Computed values

Within r²SCAN+rVV10, orthorhombic VCoSe3 in Ama2 is found to have an effective hole mass for density of states calculations of 4.1 m₀, an effective valence band density of states (300 K) of 2.1e+20 cm⁻³ and a ΔE to next VB (same spin) of 0.04 eV. C14H11CsO4 in C2/c was studied in r²SCAN+rVV10, where its effective hole mass for density of states calculations equals 5.8 m₀, its effective valence band density of states (300 K) equals 3.5e+20 cm⁻³ and its energy offset between the first and second valence bands equals 0.00 eV. Within r²SCAN+rVV10, orthorhombic Au2CaGeSe4 in I222 is found to have an effective hole mass for density of states calculations of 0.81 m₀, an effective valence band density of states (300 K) of 1.8e+19 cm⁻³ and an energy offset between the first and second valence bands of 0.59 eV. TlReOCl4 in C2/m was studied in r²SCAN+rVV10, where its effective hole mass for density of states calculations equals 2.2 m₀, its effective valence band density of states (300 K) equals 8e+19 cm⁻³ and its ΔE to next VB (same spin) equals 0.04 eV. Within r²SCAN+rVV10, monoclinic HgPb2O2Cl2 in C2/m is found to have an effective hole mass for density of states calculations of 1.0 m₀, an effective valence band density of states (300 K) of 2.6e+19 cm⁻³ and an energy offset between the first and second valence bands of 0.79 eV. Within r²SCAN+rVV10, triclinic Ag5NaCl12 in P-1 is found to have an effective hole mass for density of states calculations of 12 m₀, an effective valence band density of states (300 K) of 1e+21 cm⁻³ and a ΔE to next VB (same spin) of 0.00 eV. Within r²SCAN+U+rVV10, monoclinic MnNBr3 in C2/m is found to have an effective hole mass for density of states calculations of 9.4 m₀, an effective valence band density of states (300 K) of 7.3e+20 cm⁻³ and a ΔE to next VB (same spin) of 0.13 eV. orthorhombic GaBiTl2O4 in Pmn21 was studied in r²SCAN+rVV10, where its effective hole mass for density of states calculations equals 1.5 m₀, its effective valence band density of states (300 K) equals 4.5e+19 cm⁻³ and its energy offset between the first and second valence bands equals 0.60 eV.